First-principles data

O2 adsorbed on hydroxylated monoclinic HfO2(-111), with 2.3 terminal OH and 2.3 bridging OH per nm², coverage 0.76 per nm², intact | r²SCAN+rVV10 | shortest bond from adsorbate O to surface Hf: 2.65 Å | largest change in O-O bond length on adsorption: -0.001 Å